DFT results

K1 Nb1 O6 P1 Sr1 (#216), neutral point defect V(Sr), 40-site supercell, all Δμ = 0 relative to the elemental phases
functional: PET-MAD-S 1.6 (machine-learned potential)
energy of formation: 1.91 eV

Ge2STe (Cm), neutral Te interstitial, 36-atom cell, from the pure elements
functional: DFT-PBE
energy of formation: 1.86 eV

α-rhombohedral B, neutral point defect V(B) (7-fold site), 48-site supercell, all Δμ = 0 relative to the elemental phases
functional: SevenNet-l3i5+D3(BJ) (machine-learned potential)
energy of formation: 2.24 eV

ordered Sr0.5Ca0.5TiO3 (#121), neutral point defect Ti(Ca), 40-site supercell, all Δμ = 0 relative to the elemental phases
functional: MACE-MPA-0 (machine-learned potential)
energy of formation: 2.40 eV